crystal & space group & system & theory & remark & result \\
\hline
SrCu3InSe4 & Ama2 & - & PBEsol & - & formation energy per atom -0.64 eV per atom \\
trigonal Ga$_3$AlTeSe$_3$ & P3m1 & under an applied pressure of 2 GPa & PET-OMAD-S+D3(BJ) (machine-learned potential) & - & cell volume per atom 23.2 A^3/atom \\
rhombohedral TcF$_6$ & R-3 & - & rVV10 & - & near-Fermi-level density of states (DOS, window half-width ≈ 0.2 eV) 1.748 states/eV per atom \\
rhombohedral Al$_7$P$_2$As$_3$N$_2$ & R3m & - & r2SCAN & - & ρ 3.254 g/cm³; mean NN distance 2.200 Å; a-axis length 3.722 Å; cell length c 64.25 Å; average of the 4 shortest interatomic distances from the N site 2.124 Å \\
orthorhombic MgScNO & Pbcm & under an applied pressure of 4.5 GPa & LAK & - & electron effective mass m* 0.69 m_e \\
cubic ReMn$_2$Ga & Fm-3m & - & AM05 & - & lowest zone-centre optic mode frequency (negative when imaginary) 110.9 1/cm \\
tetragonal AgPd$_2$Zn & P4/mmm & initial structure: P4/mmm & optB88-vdW & doubtful & average Fermi velocity 9.225 10⁵ m/s \\
rhombohedral CuSnBi & R-3m & - & HSE06 & doubtful & near-Fermi-level density of states (DOS, window half-width ≈ 0.2 eV) 0.296 states/eV per atom \\
rhombohedral Sb$_2$Se$_2$Te & R-3m & -1% [11-20] uniaxial strain & HSE06+D3 & - & computed energy band gap 0.81 eV \\
CrFBr2 & Immm & - & GW (G0W0@HSE06) & - & computed energy band gap 3.77 eV \\
trigonal BaIrAlO$_6$ & P-31c & - & vdW-DF & doubtful: it includes the strain energy of another functional's geometry & formation energy per atom -1.97 eV per atom \\
tetragonal V$_6$WFe & P4/mmm & - & SevenNet-l3i5 (machine-learned potential) & - & C44 29.93 GPa; polycrystalline Poisson's ratio ν (Hill average) 0.405; longitudinal wave speed c$_L$ in a polycrystal 5.367 km s⁻¹; polycrystalline shear wave velocity 2.142 km s⁻¹; Debye temperature from elastic constants 304.4 K \\
InAl5As3P3 & P3m1 & at 1.5 GPa & PBEsol & - & computed energy band gap 0.47 eV \\
monoclinic La$_6$GeTe$_3$S$_2$ & C2/m & - & r2SCAN & - & shortest La nearest-neighbour distance 2.992 Å; longest La bond length in the first coordination shell 3.286 Å \\
monoclinic C$_4$H$_4$N$_8$O$_2$ & P2$_1$/c & under an applied pressure of 6 GPa & HSE06+D3(BJ) & - & computed energy band gap 3.20 eV \\
orthorhombic MgScInAl & Pmmm & - & HSE06 & doubtful: it includes the strain energy of another functional's geometry & formation energy per atom -0.39 eV per atom \\